theta-alumina, vacancy–vacancy complex (VAl–VO), charge -2, spin 1/2, on the Al site with 4 O at a mean 1.77 Å and the O site with 3 Al at a mean 1.83 Å, about Cs symmetry, nucleus: Al with 4 O at 1.75 to 1.81 Å, 3.29 Å from the atom with the most spin / DD-PBE0 on HSE06 geometries (remark: the isotropic part lacks core polarization) / isotropic component of the aluminum-27 hyperfine interaction 23.2 MHz / axial part b of the aluminum-27 hyperfine interaction (A∥ = A_iso + 2b) 1.39 MHz